Computed values

HSE03 gives trigonal TiMnTe4 (P-3m1, no. 164) (+0.75% shear strain between [11-20] and [0001]) a highest spin moment of any atom of 3.954 Bohr magnetons.
r2SCAN predicts that beta-Co2As2O7 (C2/m) (at 15 GPa) has a highest spin moment of any atom of 2.622 Bohr magnetons.
MGGAC gives trigonal CaMoAsO6 (P312, no. 149) a highest spin moment of any atom of 0.821 Bohr magnetons.
PBEsol+SOC gives trigonal CaVZnF6 (P312, no. 149) (+3.6% biaxial strain in the (0001) plane) a highest spin moment of any atom of 2.651 Bohr magnetons and a largest single-atom μ_orb (magnitude) of 0.046 Bohr magnetons.
WC gives Cs2KCuF6 (Fm-3m) (-0.8% biaxial strain in the (111) plane) a highest spin moment of any atom of 1.044 Bohr magnetons, an energy relative to the unstrained structure of 0.422 meV/atom and a mean in-plane stress (negative in compression) of -0.538 GPa.
r2SCAN+rVV10 gives defect chalcopyrite MnGa2S4 (-3% biaxial strain in the (001) plane) a highest spin moment of any atom of 4.291 Bohr magnetons, an energy relative to the unstrained structure of 6.809 meV/atom and a mean in-plane stress (negative in compression) of -1.777 GPa.
Hartree-Fock predicts that tetragonal La2Mn2O3Te2 (I4/mmm, no. 139) (-2.4% biaxial strain in the (100) plane) (remark: doubtful: the result may have an error that comes from the set-up or the analysis) has a highest spin moment of any atom of 4.608 Bohr magnetons.
HSE06 gives rhombohedral FrOsF6 (R-3, no. 148) a highest spin moment of any atom of 1.728 Bohr magnetons.
PBE0 predicts that CuAgCoBr4 (I-4) (+3% uniaxial strain along [110]) has a highest spin moment of any atom of 2.658 Bohr magnetons, an energy relative to the unstrained structure of 1.221 meV/atom and a uniaxial tensile stress (negative in compression) of 0.450 GPa.
r2SCAN gives trigonal AgCuF6 (P312, no. 149) (+2.4% shear strain between [11-20] and [1-100]) a highest spin moment of any atom of 1.058 Bohr magnetons, an energy relative to the unstrained structure of 0.611 meV/atom and a shear stress of 0.683 GPa.
PBEsol+SOC gives triclinic Cs3CuF6 (P-1, no. 2) (at 6 GPa) a highest spin moment of any atom of 1.075 Bohr magnetons and a largest single-atom μ_orb (magnitude) of 0.092 Bohr magnetons.
PBEsol+SOC gives cubic Fr2MoAgI6 (Fm-3m, no. 225) a highest spin moment of any atom of 2.504 Bohr magnetons and a largest single-atom μ_orb (magnitude) of 0.007 Bohr magnetons.